Calculated properties

crystal, symmetry, method, absorption index k at 193 nm
KSrSb, P4/nmm, PBEsol, 1.126